DFT results

1. Cs8AuTl3In5Ga3 in R-3: r2SCAN+rVV10 density 5.42 g/cm³, energy above competing phases 21 meV/atom, cohesive energy 2.24 eV/atom